Computed values

[PBEsol] InGaAlP₃ (space group P3m1), (112̄0) slab, 5.9 Å thick layer: ionization potential = 5.5 eV